First-principles data

We ran ωB97X-D3(BJ) on gaseous Mg(CF3)Cl⁺ (doublet, cation of: chloro(trifluoromethyl)magnesium) and found that its zero-point energy is 0.402 eV, its lowest harmonic wavenumber is 18 cm-1 and its highest harmonic wavenumber is 1360 cm-1.

We ran ωB97X-D3(BJ) on gaseous SnH2(C2H4)⁺ (doublet, cation of: (ethylene)dihydridotin) and found that its zero-point energy is 1.801 eV.

When gaseous Rh(thd)⁻ (doublet, anion of: (2,2,6,6-tetramethyl-3,5-heptanedionato)rhodium) is calculated with ωB97X-D3(BJ) (remark: a ground state's spin is unsure), the zero-point energy is 7.679 eV.

When gaseous V(O)Me⁻ (quartet, anion of: methyloxovanadium) is calculated with ωB97X-D3(BJ), the zero-point energy is 0.967 eV, the lowest harmonic wavenumber is 88 cm-1 and the highest harmonic wavenumber is 3068 cm-1.

We ran ωB97X-D3(BJ) on gaseous Hf(NH2)2(NMe2)2 (name: diamidobis(dimethylamido)hafnium) and found that its zero-point energy is 5.777 eV.

We ran ωB97X-D3(BJ) on gaseous Ni(C2Me2)(CO)2 (name: (2-butyne)dicarbonylnickel) and found that its zero-point energy is 2.808 eV.

When gaseous AlMe2(iPr)⁺ (doublet, cation of: isopropyldimethylaluminium) is calculated with ωB97X-D3(BJ), the zero-point energy is 4.437 eV.

When gaseous BMeBr2 (name: dibromo(methyl)borane) is calculated with ωB97X-D3(BJ), the zero-point energy is 1.151 eV, the lowest harmonic wavenumber is 51 cm-1 and the highest harmonic wavenumber is 3167 cm-1.

When gaseous ZrCl4(PMe3) (name: tetrachloro(trimethylphosphine)zirconium) is calculated with ωB97X-D3(BJ), the zero-point energy is 3.286 eV.

When gaseous ClO2F⁻ (doublet, much stretched, anion of: fluorodioxochlorine) is calculated with ωB97X-D3(BJ), the zero-point energy is 0.186 eV.

We ran ωB97X-D3(BJ) on gaseous AlMe2(vinyl)⁻ (doublet, anion of: dimethyl(vinyl)aluminium) (remark: the ion is at best metastable) and found that its zero-point energy is 3.030 eV.

We ran ωB97X-D3(BJ) on gaseous W(CO)4(PF3)⁺ (doublet, cation of: tetracarbonyl(trifluorophosphine)tungsten) and found that its zero-point energy is 1.178 eV.

When gaseous SiMe2(nBu)⁺ (singlet, cation of: butyldimethylsilicon) is calculated with ωB97X-D3(BJ), the zero-point energy is 5.388 eV.

When gaseous GeCl3(NSi2H6) (name: trichloro(disilylamino)germane) is calculated with ωB97X-D3(BJ), the zero-point energy is 1.712 eV.

We ran ωB97X-D3(BJ) on gaseous AlH2(iBu)⁺ (doublet, cation of: dihydrido(isobutyl)aluminium) and found that its zero-point energy is 3.647 eV.

When gaseous Hf(NMe2)2 (name: bis(dimethylamido)hafnium) is calculated with ωB97X-D3(BJ), the zero-point energy is 4.443 eV.